Calculated properties

isolated Se⁰–W⁰ atom pair, lowest state found, referenced to the free atoms by scalar-relativistic ωB97M-V (remark: not checked against measurements) → interaction energy (0.8 Å apart) 507.2 eV, interaction energy (0.9 Å apart) 311.6 eV
InGaZnO4 (amorphous, quench rate = 270 K/ps), O atom (bonded to 2 In and 1 Zn; to 2 In, 1 Ga and 1 Zn without the defect; 2.49 Å from the defect) at an O vacancy holding one H (charge +1; as H on metal; the missing O was bonded to 1 In and 2 Ga; nearest metals Ga at 1.8 Å, Ga at 2.0 Å, In at 2.5 Å, In at 3.2 Å and Zn at 3.2 Å) by DFT-r2SCAN (remark: not checked against measurements; a learned potential made the glass; includes a lasting rearrangement of the glass; without the cell's charged background, about 0.2 eV higher per unit of positive charge; with the core hole its sign may differ) → initial-state O 1s binding-energy shift (relative to its element's mean in the defect-free film) -0.15 eV, initial-state O 1s binding-energy shift (relative to the same atom without the defect) -0.51 eV
CH3C(CH)CH3 adsorbed on the Mo/N-terminated (001) surface of β-Mo2N by rev-vdW-DF2 (remark: some starts fell apart, so it may be short-lived) → shortest bond from adsorbate C to surface Mo 2.19 Å, shortest bond from adsorbate H to surface Mo 1.93 Å, C-H bond length within the adsorbate 1.20 Å, longest C-C bond length within the adsorbate 1.52 Å
F interstitial in 2:2:1 (In:Ga:Zn) amorphous In-Ga-Zn oxide, fluoride site at q = -1, F–In bond lengths 2.13 and 2.14 Å, Fermi level at the CBM, referenced to ½F2 by HSE06 (relaxed in HSE06) (remark: a learned potential made the glass; not checked against measurements; one site in one model) → formation energy (charge -1) -3.22 eV
zinc-blende boron phosphide [F-43m], W incorporated on the B sublattice (W_B), q = +1, 2 unpaired spins, without phonon-carrier scattering by r2SCAN + T-matrix and Boltzmann transport (remark: this method missed its lab check on dopants that give free carriers; leaves out scattering by the defect's spin or reorientation; rough, as it's largely extrapolated to long waves) → lattice thermal conductivity at 300 K (1e21 defects/cm³) 26.1 W/(m K)
dissociation of adsorbed SiH3SiH2SiH2 to adsorbed SiH2SiH2 and SiH3 on PtSi(011) by non-spin-polarized r2SCAN+rVV10//rev-vdW-DF2 in VASP (remark: the same calculation in rev-vdW-DF2 missed its lab check; these minima needn't be the lowest) → forward barrier from the local minimum just before the transition state 0.479 eV, reverse barrier from the local minimum just after the transition state 1.278 eV
gas-phase reaction Ge(NEt2)2 → GeH(NEt2) + EtN=CHMe by PBE0-D3(BJ) (remark: not checked against measurements) → reaction enthalpy at 298 K 119.5 kJ/mol, reaction entropy at 298 K and 1 bar 198 J/(mol K)
acetic acid adsorbed on bare Si(100), with buckled dimers (p(2×2)), molecular adsorbate, areal density 0.85 nm⁻² by HSE06-D3//r2SCAN+rVV10 (remark: the same calculation in r2SCAN+rVV10 missed its lab check) → adsorption energy (negative if bound) -1.49 eV
gas-phase dissociation AlMe2(SMe) → AlMe2 + SMe by CCSD(T)//ωB97X-D3(BJ) (remark: not checked against measurements) → bond dissociation energy at 0 K 3.98 eV
O interstitial in an electrode/dielectric/electrode stack of (010)-oriented monoclinic HfO2 between Mo(110), 1.5 Å from the outermost atomic plane of the electrode at interface 1, 9.4×10¹³ cm⁻² by LAK (remark: one site in one model) → number of Bader electrons that the electrode gains from the defect -0.99, Bader charge of the O atom -1.38 e
hexagonal lanthanum oxide, Mn incorporated on the La sublattice (Mn_La), spin-polarized, total moment 3 μB at charge state +1 and 4 μB at charge state 0, not the lowest-energy structure but a metastable one at charge state 0 by HSE06 + one-dimensional multiphonon theory (remark: one charge is never the lowest (negative U); from an extrapolated curve; other routes probably dominate; such values missed their lab check badly, and real capture can be far faster) → direct multiphonon capture cross-section at 300 K (electron capture at charge +1) 1.6e-21 cm², direct multiphonon capture cross-section at 150 K (electron capture at charge +1) 8.7e-23 cm², direct multiphonon capture cross-section at 450 K (electron capture at charge +1) 2.4e-20 cm², direct multiphonon capture coefficient at 300 K (electron capture at charge +1) 1.8e-14 cm³/s, activation energy of the capture cross-section near 300 K (electron capture at charge +1) 0.16 eV
an intermediate of the gas-phase ligand exchange ZrF4 + AlCl3 → ZrClF3 + AlCl2F, singlet, with both the old and the new bonds by ωB97X-D3(BJ) → Al-F distance (bond that the reaction forms) 1.76 Å, Al-F Mayer bond order (bond that the reaction forms) 0.70
zinc blende GaN with As on 8.33% of the anion sites, supercell of Ga48N44As4, σ_ij = 0 for all components by r2SCAN+rVV10 → effective coordination number of Ga 3.8, mean bond length of Ga 1.970 Å, effective coordination number of N 4.0, mean bond length of N 1.961 Å, effective coordination number of As 4.0, mean bond length of As 2.293 Å
Mo(CO)6 on W(110) precovered with 0.5 ML O in threefold hollow sites, (2×1) cell, molecular adsorbate, areal density 0.88 nm⁻² by r2SCAN+rVV10 (remark: at best metastable, as a reacted form is lower in r2SCAN+rVV10; a bond of the surface opens) → shortest bond from adsorbate C to surface W 2.09 Å, shortest bond from adsorbate O to surface W 2.02 Å, shortest bond from adsorbate Mo to surface O 2.22 Å, largest change in Mo-C bond length on adsorption 0.297 Å, largest change in C-O bond length on adsorption 0.265 Å
beta-gallium oxide [C2/m], Au incorporated on the Ga sublattice (Au_Ga), q = +2 defects on Ga(oct) sites at 1E20/cm³, excl. free-carrier scattering, directional avg. by HSE06 (partly with r2SCAN force constants) + T-matrix and Boltzmann transport (remark: the same calculation in r2SCAN missed its lab check on dopants that give free carriers; the defect's scattering is probably a little low) → lattice thermal conductivity at 300 K (free paths limited by boundaries to 20 nm) 5.06 W/(m K), lattice thermal conductivity at 300 K (free paths limited by boundaries to 100 nm) 7.80 W/(m K), lattice thermal conductivity at 300 K (free paths limited by boundaries to 1000 nm) 11.5 W/(m K)
SiIN(C(CH3)(NCH3))(CH3) adsorbed on Ni/Si-terminated NiSi(111) by RPBE//rev-vdW-DF2 (remark: the same calculation in rev-vdW-DF2 missed its lab check) → formation energy (against CH4(g), NH3(g), SiH4(g), HI(g) and H2(g)) 3.83 eV
reaction TiBr4* + Si* → TiBr3* + SiBr* on Si-terminated C49-TiSi2(021) (axes a < c < b) by RPBE//rev-vdW-DF2 (remark: this method puts whole depositions too far uphill; the surface itself rearranges) → reaction energy (each species adsorbed separately) -0.56 eV
amorphous InGaO_x (In/Ga = 1/2), Ga atom (with a share of the trapped electrons; neighbours O at 1.87, 1.89 and 1.93 Å; nearest metal In at 2.69 Å; 4.56 Å from the defect) at interstitial H (charge -1; as a hydroxyl; nearest metals Ga at 2.5 Å, In at 2.6 Å, Ga at 2.6 Å, In at 2.8 Å and Ga at 2.9 Å) by HSE06 on r2SCAN geometries (remark: such values missed their lab check; a learned potential made the glass; metals trap two of the electrons, and in HSE06 such forms are almost never as stable as charge +1; includes a lasting rearrangement of the glass) → quadrupole coupling C_Q of ⁷¹Ga 13.5 MHz, field-gradient asymmetry η 0.68
amorphous SiC:H dielectric whose H atomic fraction is 42% (represented by Si40C44H60), reaction Si-H + H2O → Si-OH + H2 of one molecule with one Si-H bond, one site selected for low final-state energy, d(Si–H) = 1.49 Å, attacked Si with 1 H and 3 C neighbors, leaving H with 1 Si by PBE0-D3(BJ) on r2SCAN+rVV10 geometries (remark: the glass is a bond-switching model) → calculated gap of the cell at Γ (before the molecule comes) 4.32 eV, calculated gap of the cell at Γ (with the molecule beside it, before it reacts) 4.32 eV, calculated gap of the cell at Γ (at the transition state) 4.28 eV, calculated gap of the cell at Γ (in the product) 4.33 eV
freestanding (001)-oriented HfO2 thin film 6 cation layers thick, cut from the ferroelectric orthorhombic Pca2_1 phase, polar axis c, 1×2 cell, with 2 × (OH⁻ added on the positive face and H⁺ added on the negative face), doped with 1 Nb for Hf and 1 N for O per 52 Å² cell, dopants in the outermost cation layer at the polarization's positive face by r2SCAN+rVV10 (remark: not checked against measurements; includes a lasting rearrangement of the host) → shortest distance from Nb to N 2.25 Å, mean change in the bond vectors far from the dopants 0.02 Å
m-hafnium oxide, Fe interstitial (Fe_i), charge +2, spin 2, about Ci symmetry, nucleus: Hf with 7 O at 2.04 to 2.22 Å, 2.99 Å from the atom with the most spin, mean of 2 alike by DD-PBE0 on HSE06 geometries → net spin on the atom (in its Voronoi cell) -0.001 electrons
an O vacancy in a stack of amorphous HfO2 between TiN(001) electrodes with 5.2 more O per nm², 9.7 Å from the electrode's outer plane at interface 1, in the amorphous HfO2, at a site bonded to 4 Hf, 8.6×10¹³ per cm² by DFT-HSE06 (remark: one site in one model; only metastable here; includes a wider rearrangement of the stack; a lone defect's would differ; not checked against measurements) → formation energy at the electrode's Fermi level (against O2 molecules) 3.20 eV, scavenging energy to move this site's O into the electrode (negative if favourable) (on an inner site of the electrode's N, which is pushed towards the interface or into it) 3.87 eV, energy to move this site's O to the nearer interface (negative if favourable) 1.65 eV
NHN adsorbed on Ru(0001) by rev-vdW-DF2 → net Bader charge on the adsorbate -0.73 e, work function change on adsorption (one adsorbate per 1.02 nm²) -0.15 eV, highest harmonic wavenumber of the adsorbate 3217 cm-1
gaseous Rh(hfac)(C2H4)2, name: bis(ethylene)(hexafluoroacetylacetonato)rhodium by ωB97M-V//ωB97X-D3(BJ) → Rh 4d share of the orbital emptied by vertical ionization 87 %, Rh 5s share of the orbital emptied by vertical ionization 4 %, root-mean-square radius of the orbital emptied by vertical ionization 1.2 Å